compound & space group & theory & result \\
\hline
C$_{20}$H$_{20}$AgF$_{6}$N$_{4}$Sb & I$\bar{4}$ & r2SCAN+rVV10 shifted to the HSE06 gap & refractive index at long wavelengths 1.66; electronic permittivity 2.74; refractive index at 589 nm 1.69; birefringence at long wavelengths 0.017; birefringence at 589 nm 0.019; Abbe number 29 \\
NbInSb & Fddd & r²SCAN & unscreened plasma energy of free electrons 2.17 eV; least unscreened plasma energy over polarisations 1.77 eV; lowest plasmon 15.27 eV; sunlight absorbed by an opaque piece 48 %; daylight through a 10 nm film 18 %; width of hyperbolic range 0.00 eV \\